Computed values

formula, space group, case, theory, remark, result
Sn2BiNbO6, R3, -, HSE06 hybrid DFT, -, calculated band gap 2.61 eV
orthorhombic WSi2 (tungsten disilicide), Pnma, under biaxial strain of +0.8% in the (001) plane, r2SCAN meta-GGA, -, longest distance from Si to its first shell of neighbours 2.973 Å; strain normal to the (001) plane -0.334 %
Nb6AlGa, Pm-3, -, AM05, -, density of states within about 0.2 eV of the Fermi level 1.480 states/eV per atom
ScB3N4, Imm2, -, DFT-LDA, -, calculated band gap 0.00 eV
rhombohedral Sb4SSe3Te2, R3m, "under biaxial strain of -3% in the (0001) plane, other dimensions fixed", HSE06+D3, -, mean distance to the nearest neighbour 2.814 Å; shortest distance from Se to its first shell of neighbours 2.753 Å; longest distance from Se to its first shell of neighbours 2.960 Å
Cd3Zn2Te4Se, Cm, at 3 GPa, r2SCAN meta-GGA, -, volume 29.3 Å³ per atom
orthorhombic Ge2N2O, Cmc21, "ε_[010] = +2%, uniaxial", DFT-LDA, -, calculated smallest direct gap 2.832 eV
monoclinic CoPt2Ni6, C2/m, -, r2SCAN meta-GGA, -, net magnetic moment 0.80 μB per atom
cubic As4GeS8, F-43m, at 4.5 gigapascals, TASK, -, onset of strong absorption (10 per μm) 2.176 eV; reflectance at 589 nm 38.12 %; refractive index at 589 nm 4.207; extinction coefficient at 589 nm 0.287; refractive index at 193 nm 1.458; extinction coefficient at 193 nm 2.236
CdZnS2, P3m1, +1% biaxial strain in the (0001) plane, GGA-PBEsol, -, volume 22.2 Å³ per atom
ZrTiO4, P2/c, -2% biaxial strain in the (010) plane, SevenNet-l3i5 (machine-learned potential), -, volume 10.9 Å³ per atom
orthorhombic MoPd, Pmma, under biaxial strain of +4.5% in the (100) plane, r2SCAN meta-GGA, -, longest distance from Pd to its first shell of neighbours 2.998 Å; strain normal to the (100) plane -2.918 %
TiNbCo4Ag2, P-4m2, -, r2SCAN meta-GGA, "doubtful: the cells may be in different spin or electronic states, so their differences needn't come from the stated change", net magnetic moment 0.10 μB per atom
rhombohedral PdIr3GeSi3, R3, -, GGA-PBEsol, -, density of states within about 0.2 eV of the Fermi level 0.322 states/eV per atom
triclinic Ag2ZnBr2I2, P1, -, DFT-LDA, -, formation energy -0.68 eV per atom
tetragonal Ga4AlP5, I-4m2, at 6 gigapascals, DD-r2SCANH, -, onset of strong absorption (10 per μm) 3.886 eV; reflectance at 589 nm 25.77 %; refractive index at 589 nm 3.062; extinction coefficient at 589 nm 0.000; extinction coefficient at 193 nm 3.170
hexagonal NiCo6Ge, P-6m2, -, PBEsol+SOC, -, net magnetic moment 1.14 μB per atom
tetragonal YbNi2As2, I4/mmm, under biaxial strain of +2% in the (100) plane, SevenNet-0 (machine-learned potential), -, "energy relative to the unstrained cell 5.710 meV/atom; mean in-plane stress, positive in tension 2.790 GPa"
monoclinic C2N2O6Se2, C2/c, -, rVV10, without LO-TO splitting, highest zone-center phonon frequency 1525 cm⁻¹
Tl2NiCl5, I4mm, -, r2SCAN meta-GGA, -, net magnetic moment 0.12 μB per atom
monoclinic Ga4S4SeTe, C2/m, at 6 gigapascals, GGA-PBEsol, -, volume 17.7 Å³ per atom
orthorhombic Ag2HgSnS2Se2, Amm2, -, r2SCAN+D3(BJ), doubtful, median energy of the optical transitions 3.286 eV
Li2HgGeS2Se2, Fmm2, -, GLLB-SC, -, mean electron effective mass 0.21 electron masses
hexagonal YSiGe, P63/mmc, -, HSE06 hybrid DFT, -, density of states within about 0.4 eV of the Fermi level 0.463 states/eV per atom